| compound | space group | case | theory | result |
|---|---|---|---|---|
| rhombohedral Al2As3In3P2 | R3m | - | PBE0 | calculated smallest direct gap 1.986 eV |
| NaLiNb2O6 | R3 | +3% biaxial strain in the (11-20) plane, other dimensions held | HSE06@PBE | calculated Eg 5.92 eV |